[hybrid DFT (HSE06)] monoclinic Cu2InAlO4 in C2/m, neutral indium vacancy (V_In), 32-atom cell, from the pure elements (remark: doubtful: it includes the strain energy of another functional's geometry): defect formation energy = 5.73 eV
[DFT-PBEsol] tetragonal GdCo2Si2 in I4/mmm, neutral silicon vacancy (V_Si), 40-atom cell, from the pure elements: defect formation energy = 3.93 eV
[DFT (LDA)] monoclinic HfZr2TiS8 in Cm, neutral hafnium antisite on the zirconium site (Hf_Zr) (site 2 of 2), 24-atom cell, from the pure elements (remark: doubtful: it includes the strain energy of another functional's geometry): defect formation energy = -0.07 eV
[DFT-PBEsol] Zr3TiO in Pm-3m, neutral O vacancy, 35-atom cell, from the pure elements: defect formation energy = 6.33 eV
[DFT (r2SCAN)] TaNb3Al12 in P2/m, neutral Al vacancy (site 2 of 6), 32-atom cell, from the pure elements: defect formation energy = 3.01 eV
[hybrid DFT (HSE06)] monoclinic Ga7P3AsSb3 in Cm, neutral interstitial oxygen atom (O_i), 42-atom cell, from the pure elements (remark: doubtful: it includes the strain energy of another functional's geometry): defect formation energy = -1.94 eV
[DFT (r2SCAN)] orthorhombic RhCu2Al4 in Cmmm, neutral aluminum antisite on the rhodium site (Al_Rh), 42-atom cell, from the pure elements (remark: doubtful): defect formation energy = 3.12 eV
[DFT (LDA)] orthorhombic ordered GaP0.125As0.875 in Pmm2, neutral gallium vacancy (V_Ga) (site 5 of 5), 32-atom cell, from the pure elements (remark: doubtful: it includes the strain energy of another functional's geometry): defect formation energy = 3.71 eV